First-principles data

BIr (Pnma, #62) / LDA / N(E) within ~0.4 eV of EF 0.133 states/eV per atom